Computed values

| Crystal | Method | Remark | Rate per path of exchange with a surface atom (25 °C) [s⁻¹] | Rate per path of exchange with a surface atom (100 °C) [s⁻¹] | Rate per path of exchange with a surface atom (250 °C) [s⁻¹] | Rate per path of exchange with a surface atom (400 °C) [s⁻¹] |
|---|---|---|---|---|---|---|
| single Cu adatom on Al(111) with Ag in a quarter of its top layer | transition-state theory on RPBE with r²SCAN+rVV10's prefactor | not checked against measurements; the added element's arrangement is assumed; the prefactor is assumed, and may be tenfold off | 74000 | 2.4e+06 | 1.3e+08 | 1.2e+09 |